DFT results

With LAK on r²SCAN geometries, we obtain for a Ga atom (bonded to 5 O; 3.72 Å from the defect) at interstitial H (charge -1; as H on metal; nearest metals Zn at 1.6 Å, Zn at 1.7 Å, In at 2.3 Å, Ga at 3.3 Å and Zn at 3.5 Å) in amorphous InGaZnO4 of low density (5.53 g/cm³) (remark: such values missed their lab check; a learned potential made the glass; usually not the lowest form at this charge) a quadrupole coupling C_Q of ⁷¹Ga of -19.5 MHz.

Calculations on the TS of the ligand exchange TaBr5(g) + Si2H6(g) → TaHBr4(g) + SiH3SiH2Br(g) (on the singlet potential energy surface) with ωB97X-D3(BJ) yield a Si-Br distance (forming bond) of 2.45 Å and a Si-Br Mayer bond order (forming bond) of 0.68.